DFT results

Within HSE06 on r2SCAN geometries, an O atom (bonded to 2 Ga and 1 Zn; to 1 In and 2 Ga without the defect; 3.38 Å from the defect) at an O vacancy (charge 0; the missing O was bonded to 1 In and 2 Zn; nearest metals In at 2.0 Å, Zn at 2.2 Å, Zn at 2.6 Å, Ga at 3.1 Å and Ga at 3.3 Å) in amorphous InGaZnO4 of low density (4.75 g/cm³) (remark: such values missed their lab check; a learned potential made the glass; includes a lasting rearrangement of the glass; the sign means little, as η is near 1) is found to have a C_Q (e²qQ/h) of ¹⁷O of 4.37 MHz.
An O atom (bonded to 2 In and 1 Ga at 1.92 to 2.18 Å) in amorphous indium gallium zinc oxide with an atomic ratio of In:Ga:Zn = 2:2:1 (sample 3, generated by quenching, no defect introduced) was studied in DFT-r2SCAN (remark: such values missed their lab check; a learned potential made the glass), where its C_Q (e²qQ/h) of ¹⁷O equals 4.48 MHz and its electric field gradient asymmetry parameter equals 0.42.